Computed values

r2SCAN+rVV10 run on hydroxylated (0001) surface of wurtzite ZnO with 5.6 bridging OH groups per nm², Zn atom (in C2H5O3Zn; bonded to O, and to 2 O of the surface) of the adsorbed product of the step O-ZnEt* + O3 → O-Zn(OOOEt)* (earlier: ZnEt2 binds at O-H and loses Et as C2H6), surface coverage 0.92 nm⁻² (remark: the slab has an unscreened polarization field; the product may have lower forms) finished: d_Zn-O = 1.86 Å, minimum Zn–O bond distance to the substrate = 1.83 Å, maximum Zn–O bond distance to the substrate = 1.98 Å, height h above the top non-H atom of the adsorbate-free slab = 1.3 Å